SnIr5Sc2 (Pbam, #55) by r²SCAN → bulk modulus B 228 GPa
Ga2InRbCl8 (P-3, #147) by r2SCAN+rVV10 → CBM effective mass 0.58 mₑ
C4H8Br4STe (P-1) by r2SCAN+rVV10 → C 2p electron count per atom (filled states) 3.2, H 1s electron count per atom (filled states) 0.7, occupied H 1s band center relative to the valence band maximum -4.97 eV, Te 5s electron count per atom (filled states) 2.0, occupied Te 5s band center relative to the valence band maximum -11.17 eV, Te 5p electron count per atom (filled states) 2.9
AuRhV2 (P4/mmm, #123) by r²SCAN → real part of the dielectric function at 633 nm 6.4, optical dielectric constant (imaginary part, 633 nm) 28
Tl3IF2 (P21/m, #11) by r2SCAN+rVV10 shifted to the HSE06 gap → absorption threshold for vertical transitions at α = 1 μm⁻¹ 3.50 eV, theoretical excess of the optical onset over the energy gap 0.35 eV, absorption threshold for vertical transitions at α = 10 μm⁻¹ 3.67 eV, absorption coefficient at 589 nm from direct transitions 0.00 per μm, ideal solar cell efficiency for a 0.5 μm thick absorber with direct absorption only 1.2 %
KCuRhF6 (Imma) by r2SCAN+U → formation energy from the elements -2.1 eV/atom
Am2O2Se (P-3m1, #164) by r²SCAN → Am 6d electron count per atom (filled states) 1.3, band center ε_6d − EF of occupied Am states -3.92 eV, Am 5f electron count per atom (filled states) 6.3, band center ε_5f − EF of occupied Am states -0.95 eV, O 2p electron count per atom (filled states) 4.7, band center ε_2p − EF of occupied O states -4.12 eV
V4Mn3Fe (Pmmm) by r²SCAN → magnetization M 0.2 μB/atom